DFT results

compound, case, method, remark, result
N_O defect in a-In-Zn-O (In/Zn = 2/1), mean over 4 sites with 4 In around the replaced O, HSE, "a learned potential made the glass; not checked against measurements, and a related check on crystals missed", "reaction energy of filling the O vacancy (negative if favourable) (from ½N2, charge +2 when empty and -1 when filled, Fermi level at the conduction band minimum) 2.50 eV"
N on O's site in amorphous InGaZnO4 of low density (5.24 g/cm³), "at an O site originally bonded to Ga at 1.91 Å, Zn at 1.95 Å, In at 2.17 Å", HSE, "a learned potential made the glass; not checked against measurements, and a related check on crystals missed; one site in one model", "reaction energy of filling the O vacancy (negative if favourable) (from ½N2, charge 0 when empty and -1 when filled, Fermi level at the conduction band minimum) -0.39 eV; reaction energy of filling the O vacancy (negative if favourable) (from ½N2, charge +2 when empty and -1 when filled, Fermi level at the conduction band minimum) -1.39 eV"
F on O's site in amorphous In-Ga-Zn oxide (In:Ga:Zn = 3:2:1), "at an O site originally bonded to Ga at 1.82 Å, Zn at 1.88 Å, In at 2.14 Å", DD-PBE0, a learned potential made the glass; not checked against measurements; one site in one model, "reaction energy of filling the O vacancy (negative if favourable) (from ½F2, charge 0 when empty and +1 when filled, Fermi level at the conduction band minimum) -4.19 eV; reaction energy of filling the O vacancy (negative if favourable) (from ½F2, charge +2 when empty and +1 when filled, Fermi level at the conduction band minimum) -4.89 eV"
substitutional chlorine impurity (Cl_O) in amorphous In-Ga-Zn-O of composition In:Ga:Zn = 1:1:2, O site originally coordinated by two Zn at 1.97 and 2.07 Å and two In at 2.13 and 2.29 Å, HISS, a learned potential made the glass; not checked against measurements; one site in one model, "reaction energy of filling the O vacancy (negative if favourable) (from ½Cl2, charge 0 when empty and +1 when filled, Fermi level at the conduction band minimum) -1.73 eV; reaction energy of filling the O vacancy (negative if favourable) (from ½Cl2, charge +2 when empty and +1 when filled, Fermi level at the conduction band minimum) -3.31 eV"
N on O's site in amorphous In-Ga-Zn oxide (In:Ga:Zn = 2:1:2), "at an O site originally bonded to Zn at 1.88 Å, Ga at 2.07 Å, In at 2.16 Å, In at 2.34 Å", r²SCAN, "a learned potential made the glass; not checked against measurements, and a related check on crystals missed; one site in one model", "reaction energy of filling the O vacancy (negative if favourable) (from ½N2, charge 0 when empty and -1 when filled, Fermi level at the conduction band minimum) 0.26 eV; reaction energy of filling the O vacancy (negative if favourable) (from ½N2, charge +2 when empty and -1 when filled, Fermi level at the conduction band minimum) 1.14 eV"
substitutional fluorine impurity (F_O) in amorphous In-Ga-Zn-O of composition In:Ga:Zn = 1:3:6, "O site whose first coordination shell was In, Zn, In and In at 2.12, 2.15, 2.29 and 2.41 Å, respectively", r²SCAN, a learned potential made the glass; not checked against measurements; one site in one model, "reaction energy of filling the O vacancy (negative if favourable) (from ½F2, charge 0 when empty and +1 when filled, Fermi level at the conduction band minimum) -4.77 eV; reaction energy of filling the O vacancy (negative if favourable) (from ½F2, charge +2 when empty and +1 when filled, Fermi level at the conduction band minimum) -4.35 eV"
N_O defect in a-In-Zn-O (In/Zn = 1/1), "parent site O, CN = 4: Zn (1.97 Å), In (2.17, 2.17, 2.22 Å)", r²SCAN, "a learned potential made the glass; not checked against measurements, and a related check on crystals missed; one site in one model", "reaction energy of filling the O vacancy (negative if favourable) (from ½N2, charge 0 when empty and -1 when filled, Fermi level at the conduction band minimum) 1.01 eV; reaction energy of filling the O vacancy (negative if favourable) (from ½N2, charge +2 when empty and -1 when filled, Fermi level at the conduction band minimum) 1.84 eV"
Cl on O's site in amorphous In-Ga-Zn oxide (In:Ga:Zn = 2:1:1), mean over sites, HSE, a learned potential made the glass; not checked against measurements, "reaction energy of filling the O vacancy (negative if favourable) (from ½Cl2, charge 0 when empty and +1 when filled, Fermi level at the conduction band minimum) -1.59 eV; reaction energy of filling the O vacancy (negative if favourable) (from ½Cl2, charge +2 when empty and +1 when filled, Fermi level at the conduction band minimum) -1.73 eV"
F_O defect in a-In-Zn-O (In/Zn = 1/3), "on the site of a host O formerly bound to Zn (1.92 Å), Zn (1.96 Å), Zn (1.99 Å) and Zn (2.02 Å)", HSE, a learned potential made the glass; not checked against measurements; one site in one model; includes a lasting rearrangement of the glass, "reaction energy of filling the O vacancy (negative if favourable) (from ½F2, charge 0 when empty and +1 when filled, Fermi level at the conduction band minimum) -4.84 eV; reaction energy of filling the O vacancy (negative if favourable) (from ½F2, charge +2 when empty and +1 when filled, Fermi level at the conduction band minimum) -4.12 eV"
substitutional chlorine impurity (Cl_O) in amorphous In-Ga-Zn-O of composition In:Ga:Zn = 5:1:6, averaged across sites, HSE06 (relaxed in HSE06), a learned potential made the glass; not checked against measurements, "reaction energy of filling the O vacancy (negative if favourable) (from ½Cl2, charge 0 when empty and +1 when filled, Fermi level at the conduction band minimum) -1.66 eV; reaction energy of filling the O vacancy (negative if favourable) (from ½Cl2, charge +2 when empty and +1 when filled, Fermi level at the conduction band minimum) -1.51 eV"